Calculated properties

Within hybrid DFT (HSE06), a neutral Au-on-Zn antisite in Mg2Sc2Au3Zn in P-4m2 (32-atom cell) is found to have a DOS near E$_F$ (about ±0.4 eV) of 0.408 states/eV per atom.
Within rev-vdW-DF2, rhombohedral La$_2$Pt$_6$PdB in R$\bar{3}$m is found to have a DOS near E$_F$ (about ±0.4 eV) of 0.548 states/eV per atom.
Within r2SCAN+SOC, the neutral indium vacancy (next to 12 Cu and 4 In) in trigonal HfCu$_8$In$_3$ in P3m1 (36-site supercell) is found to have a DOS near E$_F$ (about ±0.4 eV) of 0.284 states/eV per atom.
tetragonal Rh$_2$CoAl$_3$ in P4/mmm was studied in PBEsol+SOC, where its DOS near E$_F$ (about ±0.4 eV) equals 0.327 states/eV per atom, its maximum local spin moment equals 0.301 Bohr magnetons and its largest magnitude of the atomic orbital moment μ$_L$ equals 0.017 Bohr magnetons.
Within DFT (r2SCAN), silver replacing platinum (next to 8 Pt and 4 V) in tetragonal VCrPt$_6$ in P4/mmm (on 1 of 24 sublattice sites) is found to have a DOS near E$_F$ (about ±0.4 eV) of 0.893 states/eV per atom, a spin polarisation near the Fermi level of 52.50 %, a total spin magnetic moment of the cell of 17.56 Bohr magnetons and a maximum local spin moment of 3.359 Bohr magnetons.
tetragonal ZrNbSb in I4/mmm was studied in hybrid DFT (HSE06), where its DOS near E$_F$ (about ±0.4 eV) equals 0.400 states/eV per atom.
Within hybrid DFT (HSE06), tin replacing antimony in cubic Sr$_4$SbTe$_3$ in Pm$\bar{3}$m (on 1 of 4 sublattice sites) is found to have a DOS near E$_F$ (about ±0.4 eV) of 0.411 states/eV per atom.
Within HSE12s, tetragonal Fe$_4$Co$_3$Ni$_9$ in P$\bar{4}$m2 (remark: doubtful: the cell isn't fully relaxed) is found to have a DOS near E$_F$ (about ±0.4 eV) of 0.345 states/eV per atom, a spin polarisation near the Fermi level of -39.61 % and a maximum local spin moment of 3.708 Bohr magnetons.
Within HISS, tetragonal VNi$_5$In in P4/mmm is found to have a DOS near E$_F$ (about ±0.4 eV) of 0.406 states/eV per atom.
Within rSCAN, Ta substituting for Nb in cubic perovskite BaNbO3 in Pm-3m (1 in 8) (remark: doubtful: the k-mesh, or the interpolation on it, may be too coarse) is found to have a DOS near E$_F$ (about ±0.4 eV) of 0.283 states/eV per atom.
The neutral molybdenum vacancy (next to 3 Mo, 3 Ta and 2 Ti) in trigonal Ti$_2$TaMo$_3$ in P3m1 (36-site supercell) was studied in DFT-PBEsol, where its DOS near E$_F$ (about ±0.4 eV) equals 1.087 states/eV per atom.
orthorhombic Rh$_2$Si in Pnma was studied in DFT-PBEsol, where its DOS near E$_F$ (about ±0.4 eV) equals 0.648 states/eV per atom.